Computed values

HSE06 gives an N atom (bonded to 3 Si at 1.73 to 1.89 Å; 1.9 Å from the defect's centre; 0.9 Å into the 4H-SiC from the interface) at a Si dangling bond (backed by two C and one N) (charge -1; 0.4 Å into the 4H-SiC from the interface) in a stack of nitrided SiO2 on 4H-SiC(11-20) (remark: one small model of the interface) a q_N (IAO, ground state) of -1.06 e.